Calculated properties

The boron-iron pair (B_Si–Fe_i) in diamond cubic silicon (charge +1, spin 2, about Cs symmetry, nucleus: Fe with 1 B at 2.17 Å and 9 Si at 2.44 to 2.87 Å, part of the defect and with the most spin) was studied in HSE06, where its Voronoi spin population of the atom equals 3.141 electrons, its site-projected net spin of s character (PAW sphere) equals 0.017 electrons, its local p-channel spin population (PAW-sphere projection) equals 0.019 electrons and its atomic d spin population ρ_d (PAW sphere) equals 3.081 electrons.